[PBEsol+SOC] Ni3Si (space group Fm-3m, #225): N(E) within ~0.2 eV of E_F = 0.663 states/eV per atom
[optB88-vdW] ZrNbMoPd (space group F-43m, #216): N(E) within ~0.2 eV of E_F = 0.833 states/eV per atom, average Fermi velocity = 3.583 10⁵ m/s
[TM] MnGa (space group Cmcm): N(E) within ~0.2 eV of E_F = 0.670 states/eV per atom, average Fermi velocity = 4.113 10⁵ m/s, spin polarisation of the electronic states near the Fermi level = -34.40 %, largest atomic spin magnetic moment = 3.158 μB
[OFR2] Ta2WSiC4 (space group P3m1, #156), -1.6% (0001) biaxial strain: N(E) within ~0.2 eV of E_F = 0.485 states/eV per atom, strain energy per atom = 7.137 meV per atom, mean in-plane stress (negative in compression) = -5.492 GPa
[AM05] Cd4S2SeTe (space group C2/m, #12): N(E) within ~0.2 eV of E_F = 0.188 states/eV per atom
[DFT-HSE06] Zn2CdAl2 (space group I4/mmm, #139), using the Zn2InAl2 cell parameters: N(E) within ~0.2 eV of E_F = 0.320 states/eV per atom
[optB88-vdW] Ta4Al (space group I4/m, #87): N(E) within ~0.2 eV of E_F = 0.909 states/eV per atom
[WC] TaMo2Ga (space group P4/mmm, #123): N(E) within ~0.2 eV of E_F = 0.800 states/eV per atom, average Fermi velocity = 3.377 10⁵ m/s
[MS0] MnP-type VS: N(E) within ~0.2 eV of E_F = 0.808 states/eV per atom
[DFT-HSE06] AgHfPd2 (space group P4/mmm): N(E) within ~0.2 eV of E_F = 0.257 states/eV per atom, average Fermi velocity = 8.215 10⁵ m/s
[DFT-r2SCAN] SrCaAu2Ga2 (space group P-3m1), +0.75% uniaxial strain along [1-100]: N(E) within ~0.2 eV of E_F = 0.497 states/eV per atom, strain energy per atom = 0.387 meV per atom, uniaxial stress σ (positive in tension) = 0.786 GPa
[DFT-PBEsol] InAl2P2Sb (space group P3m1): N(E) within ~0.2 eV of E_F = 0.155 states/eV per atom, G_Hill = 25.81 GPa, VRH Young's modulus = 68.02 GPa, C11 = 94.66 GPa, C12 = 42.04 GPa, C13 = 40.92 GPa
[optB88-vdW] Ti3Co2Ir3 (space group P-62m), -2.4% uniaxial strain along [0001]: N(E) within ~0.2 eV of E_F = 0.959 states/eV per atom
[rVV10] Hf3SSe2Te3 (space group P3m1, #156): N(E) within ~0.2 eV of E_F = 0.220 states/eV per atom, G_Hill = 20.35 GPa, VRH Young's modulus = 50.47 GPa, C11 = 90.34 GPa, C12 = 19.26 GPa, C13 = 12.96 GPa
[DFT-r2SCAN] Sr2InO4 (space group I4/mmm, #139): N(E) within ~0.2 eV of E_F = 0.944 states/eV per atom
[DFT-PBEsol] AgScIrPt (space group F-43m, #216): N(E) within ~0.2 eV of E_F = 0.630 states/eV per atom, average Fermi velocity = 4.605 10⁵ m/s, direction-averaged ω_p = 5.298 eV, direction-averaged resistivity scaling figure of merit (ρ_0λ) = 9.883 10⁻¹⁶ Ω m²
[SOGGA] PbRe2O6 (space group P-31m, #162): N(E) within ~0.2 eV of E_F = 0.522 states/eV per atom, spin polarisation of the electronic states near the Fermi level = -45.86 %, largest atomic spin magnetic moment = 0.743 μB
[DFT-r2SCAN] Nb8Pd (space group I4/mmm, #139): N(E) within ~0.2 eV of E_F = 0.841 states/eV per atom
[AM05] Rh4Pt (space group I4/m, #87), using the Rh4Ni cell parameters: N(E) within ~0.2 eV of E_F = 1.285 states/eV per atom
[DFT-HSE06] ScIrCo4 (space group F-43m, #216): N(E) within ~0.2 eV of E_F = 0.474 states/eV per atom, spin polarisation of the electronic states near the Fermi level = -42.75 %, largest atomic spin magnetic moment = 2.121 μB
[r2SCAN+rVV10] La3AuGa2 (space group P4/mmm, #123), -0.75% (001) biaxial strain: N(E) within ~0.2 eV of E_F = 0.821 states/eV per atom, strain energy per atom = 0.170 meV per atom, mean in-plane stress (negative in compression) = -0.302 GPa
[DFT-PBEsol] HfCuAl (space group P4/nmm, #129): N(E) within ~0.2 eV of E_F = 0.647 states/eV per atom, G_Hill = 42.39 GPa, VRH Young's modulus = 114.0 GPa, C11 = 158.9 GPa, C12 = 80.51 GPa, C13 = 112.6 GPa
[SCAN] Sn3SiGe4 (space group Amm2, #38): N(E) within ~0.2 eV of E_F = 0.061 states/eV per atom
[PBEsol+SOC] HfRuIrGa (space group F-43m, #216), using the TiRuIrGa cell parameters: N(E) within ~0.2 eV of E_F = 0.076 states/eV per atom